CrTaV2O6 [R3, rhombohedral] | HSE | net magnetic moment μ: 0.00 μB/atom
TaBO4 [I4_1/a, tetragonal] | r²SCAN+rVV10 | net magnetic moment μ: 0.00 μB/atom
CsCoScSe3 [Cmcm, orthorhombic] | r²SCAN+rVV10 | net magnetic moment μ: 0.00 μB/atom
BaBe(OH)4 [I4cm, tetragonal] | r²SCAN+rVV10 | net magnetic moment μ: 0.00 μB/atom
Li13Pd3 [P4/m] | r²SCAN | net magnetic moment μ: 0.00 μB/atom
CoO(OH)2 [P2_12_12_1, orthorhombic] | r²SCAN+U+rVV10 | net magnetic moment μ: 0.00 μB/atom
YOCl [R-3m] | vdW-DF-cx | net magnetic moment μ: 0.00 μB/atom
HfFe3B2 [P6/mmm, hexagonal] | r²SCAN | net magnetic moment μ: 0.00 μB/atom
KVWBr6 [R3] | r²SCAN+rVV10 | net magnetic moment μ: 0.00 μB/atom
BaSbS [P4/nmm, tetragonal] | r²SCAN | net magnetic moment μ: 0.00 μB/atom
FeIrSi [Pnma, orthorhombic] | r²SCAN | net magnetic moment μ: 1.01 μB/atom
LuAsO4 [I41/a] | HSE | net magnetic moment μ: 0.00 μB/atom
LaRh4Sb12 [Im-3, cubic] | r²SCAN | net magnetic moment μ: 0.00 μB/atom
Nd2CrN3 [Immm, orthorhombic] | r²SCAN (remark: 4f moments left out) | net magnetic moment μ: 0.00 μB/atom
GdIr4B4 [P4_2/n, tetragonal] | r²SCAN | net magnetic moment μ: 0.00 μB/atom
Li2MgAu [F-43m] | r²SCAN | net magnetic moment μ: 0.00 μB/atom